Crystal & Symmetry & System & Method & Remark & Result \\
\hline
reaction Ti(N(CH3)2)4* → Ti(CH3NCH2)(N(CH3)2)3* + H* on Al-terminated γ-TiAl(110) & - & - & RPBE//rev-vdW-DF2 & DFT didn't follow the whole path & apparent activation barrier, referenced to the gas-phase reactant 1.93 eV \\
In3AlAs4 & P-43m & P on Al's site, an ordered alloy & HSE06 hybrid DFT & - & highest stable charge q 2 e; minimum stable charge q$_{min}$ 0.00 e \\
amorphous In-Zn oxide (In:Zn = 1:1) & - & O atom (neighbours Zn at 1.98 Å (which has 4 O), Zn at 2.02 Å (4 O), Zn at 2.13 Å (4 O), In at 2.15 Å (6 O); 2.47 Å from the defect) at interstitial H (charge 0; as H on metal; nearest metals Zn at 1.7 Å, In at 2.1 Å, Zn at 2.4 Å, Zn at 2.9 Å and In at 3.0 Å) & LAK on r2SCAN geometries & a learned potential made the glass; the structure isn't a minimum in HSE06; this form is never the stable one in HSE06 & A$_{iso}$(¹⁷O) -31.1 MHz; principal ¹⁷O hyperfine coupling constant of smallest magnitude -11.8 MHz; intermediate-magnitude principal component of the oxygen-17 hyperfine interaction -12.1 MHz; largest-magnitude principal component of the oxygen-17 hyperfine interaction -69.4 MHz \\
pseudomorphic Ni on V(100) & - & - & rev-vdW-DF2 & the same calculation in r2SCAN+rVV10 missed its lab check on wetting & energy per atom to add ML 1, referenced to strain-free bulk metal (negative if wetting) -0.54 eV; differential formation energy per atom of monolayer 2 (reference: unstrained bulk metal) 0.05 eV; differential formation energy per atom of monolayer 3 (reference: unstrained bulk metal) 0.18 eV; change in surface energy on adding the first monolayer, relative to the bulk metal -0.97 J m⁻²; energy cost per atom of placing the first monolayer in the second layer, with the substrate's top layer above it 0.60 eV \\